- ordered Sn0.5Si0.5O2 (Cmmm), (001) biaxial strain, ε = -1.5%: DFT (PBEsol) longest Si bond length in the first coordination shell 1.873 Å, strain perpendicular to the (001) plane 1.067 %
- WMo2Si6 (C222), -2% [100] uniaxial strain: DFT (PBEsol) longest Si bond length in the first coordination shell 2.664 Å, mean transverse normal strain 0.402 %